Computed values

We ran HSE06 on BaInGe2S6 [C2/c] and found that its computed band gap in the presence of spin-orbit coupling is 0.00 eV.